First-principles data

hexagonal S4TaW (space group P-6m2, hexagonal); PBE+D3(BJ); density of states within about 0.4 eV of the Fermi energy 0.331 states/eV per atom
cubic ordered Si0.75Ge0.25C (space group P-43m, cubic), Li substituting for Ge (Li_Ge), 1 in 4; PBE (remark: doubtful: the moment doesn't fit the electron count, so bands are partly filled on this k-mesh); net spin magnetisation per cell 1.89 μ_B; maximum local spin moment 0.180 μ_B
ilmenite cadmium metastannate, neutral vacant Sn site (Va_Sn), 30-atom cell; PBE; calculated widest band gap in the vicinity of the Fermi level 0.391 eV; calculated E_LUMO − E_HOMO 0.060 eV; vs experiment: undoped CdSnO3 (ilmenite, R-3): band gap = 3.07 eV
tetragonal GaIn2Sb3 (space group I-4m2, tetragonal), Si substituting for Ga (Si_Ga), 1 in 5; PBE; calculated E_LUMO − E_HOMO 0.000 eV
rhombohedral AlAsBSb(11-20) surface (space group R3m, rhombohedral), 3.8 Å film; PBEsol; γ_surf 0.70 J/m^2
BiIr2NbS8, nanosheet; PBE (remark: doubtful); E_vac − E_VBM 5.88 eV
rhombohedral Co3CuTaW (space group R3m, rhombohedral), neutral vacant Ta site (Va_Ta), 24-atom cell, from the pure elements; PET-OMat-S (machine-learned potential); E_f 3.06 eV
rhombohedral FePtSi4 (space group R-3m, rhombohedral), neutral native Si interstitial (Si_i), 24-atom cell, from the pure elements; PET-MAD-S 1.6 (machine-learned potential); E_f 2.32 eV
Mg2CdC3N6 (space group C2/m); PBEsol; incompressibility 101 GPa
tetragonal As2Bi3GaIn4(1 0 0) surface (space group I-4m2, tetragonal), 9.2 Å film; PBE; electron work function 4.10 eV
trigonal Ga2SSe3Tl2 (space group P3m1, trigonal); PBE+D3(BJ); mean atomic volume 27.0 Å³/atom
trigonal AlGa3N5PSc2 (space group P3, trigonal); MACE-MPA-0 (machine-learned potential); S-wave velocity of the polycrystalline material 3.342 km/s; θ_D^el 465.8 K
P-gold monobromide, nanosheet, 1 layer; vdW-DF-cx (remark: doubtful); directional harmonic mean hole mass ⟨1/m_h*⟩⁻¹ 0.535 m_e
palladium (Pd), (0 0 1) surface plane, 5.9 Å film; vdW-DF-cx; electron work function 5.16 eV; vs experiment: Pd (Fm-3m): work function = 5.1 eV (clean surface in vacuum)
orthorhombic strontium chloride (SrCl2) (space group Pnnm, orthorhombic), Br substituting for Cl (Br_Cl), 1 in 16; PBE; substitution energy E_sub 0.45 eV
aluminum (Al), neutral H interstitial defect (H_i), 27-atom cell; PBE+D3 (remark: doubtful); density of states within about 0.4 eV of the Fermi energy 0.412 states/eV per atom
In2GaAsSb2 (space group Imm2), (010) surface, 13.5 Å film; PBE; average nearest-neighbor distance ⟨d_NN⟩ 2.664 angstrom; slab thickness between the outermost nuclei 11.62 angstrom; minimum interatomic distance 2.615 angstrom
trigonal AlInN4Y2(11-20) surface (space group P3m1, trigonal), 5.4 Å film; PET-OMat-S (machine-learned potential); γ_surf 1.09 J/m^2
FeCoNi (space group I4mm), (100) surface, 3.7 Å film; PBEsol; density of states within about 0.2 eV of the Fermi energy 1.215 states/eV per atom; spin polarization near the Fermi level -73.67 %; maximum local spin moment 2.804 μ_B
rock-salt cesium fluoride(1 1 0) surface, 10.5 Å film; LDA; calculated E_g (direct) 4.466 eV
PtNiGeSi (space group P21/m); SevenNet-l3i5 (machine-learned potential); mean atomic volume 14.6 Å³/atom
tetragonal Al6TiW (space group P4/mmm, tetragonal), neutral Ti-on-W antisite (Ti_W), 32-atom cell, from the pure elements; MACE-MPA-0 (machine-learned potential); E_f -0.93 eV
orthorhombic AuGa(0 1 0) surface (space group Pnma, orthorhombic), 5.6 Å film; RPBE; electron work function 4.11 eV
tetragonal CoIr (space group P4/mmm, tetragonal); r²SCAN; density of states within about 0.4 eV of the Fermi energy 1.155 states/eV per atom; spin polarization near the Fermi level -20.76 %; maximum local spin moment 2.129 μ_B
pyrite-type palladium diselenide; PBEsol; E_f -0.29 eV per atom
hexagonal S8TaW3 (space group P-6m2, hexagonal), Sb substituting for S (Sb_S) (site 1 of 4), 12.5% Sb; PBE+D3(BJ); density of states within about 0.4 eV of the Fermi energy 0.298 states/eV per atom
monoclinic ordered MoSe1.25S0.75 (space group Cm, monoclinic), nanosheet, 2 layers; r²SCAN+D3(BJ); energy of cleavage 0.44 J/m^2
monoclinic Ge3N8Si2Sn (space group Pm, monoclinic), neutral vacant N site (Va_N) (site 2 of 8), 28-atom cell, from the pure elements; PET-OMat-S (machine-learned potential); E_f 1.66 eV
orthorhombic MnPd2Zn(1 1 0) surface (space group Pmmm, orthorhombic), 9.0 Å film; PBE; average nearest-neighbor distance ⟨d_NN⟩ 2.637 angstrom; slab thickness between the outermost nuclei 6.948 angstrom; minimum interatomic distance 2.606 angstrom
trigonal AlGaPSb(11-20) surface (space group P3m1, trigonal), 4.1 Å film; HSE06; calculated E_g (direct) 2.415 eV
monoclinic ordered NbAs0.5P0.5(0 1 0) surface (space group Pc, monoclinic), 14.3 Å film; PBE; E_vac − E_VBM 4.08 eV
trigonal GaGe2SbSe3Te2 (space group P3m1, trigonal); MACE-MPA-0 (machine-learned potential) (remark: doubtful: it includes the strain energy of another functional's geometry); mixing energy relative to Ge2SbGaTe5 and Ge2SbGaSe5 in the P3m1 structure 15.62 meV/atom